Computed values

- Gd3AlO6 (Cmc21), interstitial Li: r²SCAN binding energy of an extra lithium atom to the host lattice -1.67 eV, intercalation voltage for one added Li atom -1.67 V, change in cell volume induced by one extra lithium atom 6.8 Å3, change in total magnetization of the cell upon insertion of one Li atom 1 μ_B
- N8Sc3Zr5 (R-3m), Li interstitial defect: r²SCAN binding energy of an extra lithium atom to the host lattice -3.45 eV, intercalation voltage for one added Li atom -3.45 V, change in cell volume induced by one extra lithium atom 6.6 Å3, change in total magnetization of the cell upon insertion of one Li atom 0.00 μ_B
- HfZr5N4 (C2/m), interstitial Li: r²SCAN binding energy of an extra lithium atom to the host lattice -2.82 eV, intercalation voltage for one added Li atom -2.82 V, change in cell volume induced by one extra lithium atom 10.2 Å3, change in total magnetization of the cell upon insertion of one Li atom 0.00 μ_B
- YAlC (Cmcm), interstitial Li: r2SCAN+D4 binding energy of an extra lithium atom to the host lattice -1.51 eV, intercalation voltage for one added Li atom -1.51 V, change in cell volume induced by one extra lithium atom 12.1 Å3, change in total magnetization of the cell upon insertion of one Li atom 0.00 μ_B
- MgSi (P21/m), interstitial Li: r²SCAN (remark: for that concentration alone) binding energy of an extra lithium atom to the host lattice -0.61 eV
- columbite-type MgO6V2 (Pbcn), Li interstitial defect: SCAN binding energy of an extra lithium atom to the host lattice 2.00 eV, intercalation voltage for one added Li atom 2.00 V, change in cell volume induced by one extra lithium atom 5.4 Å3, change in total magnetization of the cell upon insertion of one Li atom 1 μ_B
- AlFe5Si4 (P4/mmm), Li interstitial defect: r²SCAN (remark: with the framework broken) binding energy of an extra lithium atom to the host lattice -5.56 eV
- HfN5Zr5 (C2/m), Li interstitial defect: r²SCAN binding energy of an extra lithium atom to the host lattice -3.27 eV, intercalation voltage for one added Li atom -3.27 V, change in cell volume induced by one extra lithium atom 7.9 Å3, change in total magnetization of the cell upon insertion of one Li atom 0.00 μ_B